B solutes at the symmetric Σ11 (113)[1-10] tilt boundary in fcc Rh, interstitial solute, N/A = 1.19 nm⁻² | r2SCAN | shortest B–Rh interatomic distance: 2.09 Å | net Bader charge of the B solute atom: 0.21 e | additional expansion perpendicular to the boundary plane vs. the clean boundary: 0.04 Å